formula	space group	system	functional	remark	result
TiCu3S4	I-42m	neutral Cu vacancy (site 1 of 2), 32-atom cell	DFT-LDA	-	electronic density of states near the Fermi level (within about 0.4 eV) 0.711 states/eV per atom
Ta$_3$V$_3$Co$_{10}$	Imm2	-	GGA-PBEsol	-	electronic density of states near the Fermi level (within about 0.4 eV) 1.092 states/eV per atom; maximum phonon frequency at Γ (simulation cell) 295.3 cm-1; V$_3$Co$_5$–Ta$_3$Co$_5$ mixing energy (Cmmm endmembers as reference) -6.256 meV/atom
Ga$_7$AlP$_8$	R3m	Zn atom occupying a Ga lattice site (site 1 of 7), substituted fraction x = 1/21	PBEsol+D3(BJ)	doubtful: a label or description may not fit the structure that was computed	theoretical widest gap in the density of states around E$_F$ 1.100 eV
Mg$_2$Zn$_2$Se$_3$Te	Cm	neutral Mg vacancy (site 1 of 2), supercell of 32 atoms	GGA-PBEsol	doubtful: the moment doesn't fit the electron count, so bands are partly filled on this k-mesh	theoretical widest gap in the density of states around E$_F$ 1.570 eV; theoretical ε(lowest unoccupied) − ε(highest occupied) 0.000 eV
Ti$_5$Pt$_3$Ni$_2$Ge$_5$	C2	In atom occupying a Ge lattice site (site 1 of 3), substituted fraction x = 1/10	MACE-MPA-0 (machine-learned potential)	-	substitutional energy 0.98 eV
In$_2$GaAl$_3$Sb$_6$	Pmm2	neutral In vacancy, supercell size: 48 atoms, reference: pure elements	r²SCAN	doubtful	E$_f$ 2.60 eV
CdHg$_4$S$_2$Se$_3$	I$\bar{4}$m2	-	r²SCAN	-	cell parameter a 4.305 angstrom; cell parameter along the c axis 30.30 angstrom; ρ$_{calc}$ 7.189 g cm⁻³; average nearest-neighbour interatomic distance 2.622 angstrom; shortest interatomic contact 2.562 angstrom
Hf2ZrNbN4	Pmm2	Mo substituting for Nb, 1 in 4	HSE	-	electronic density of states near the Fermi level (within about 0.4 eV) 0.268 states/eV per atom
NbZn$_2$Ga	P4/mmm	neutral Ga antisite on the Nb site, supercell size: 32 atoms, reference: pure elements	GGA-PBEsol	-	E$_f$ 2.36 eV
Ga$_3$AlAs$_2$Sb$_2$	Pm	-	HSE	-	theoretical widest gap in the density of states around E$_F$ 0.412 eV; theoretical ε(lowest unoccupied) − ε(highest occupied) 0.412 eV
In$_8$Te$_3$Se$_2$S$_3$	Cm	neutral In antisite on the Te site (site 1 of 3), supercell of 48 atoms	r²SCAN	-	electronic density of states near the Fermi level (within about 0.4 eV) 0.313 states/eV per atom
NbGe$_2$	P3$_2$12	Zn atom occupying a Ge lattice site, substituted fraction x = 1/18	HSE	-	electronic density of states near the Fermi level (within about 0.4 eV) 0.269 states/eV per atom
BeCN$_2$	-	(100) surface slab, approximately 9 Å thick, indexed in the ordered unit cell, with Ge on the outermost C sites	GGA-PBEsol	-	E$_{vac}$ − E$_{CBM}$ 4.29 eV
orthorhombic PtSi	-	-	r²SCAN	-	electronic density of states near the Fermi level (within about 0.4 eV) 0.237 states/eV per atom
MgTa3B8	P6/mmm	neutral H interstitial, 48-atom cell	r²SCAN+SOC	-	electronic density of states near the Fermi level (within about 0.4 eV) 0.207 states/eV per atom
ScSb	P6$_3$/mmc	neutral Ar interstitial, supercell of 32 atoms	HSE03	-	electronic density of states near the Fermi level (within about 0.4 eV) 0.149 states/eV per atom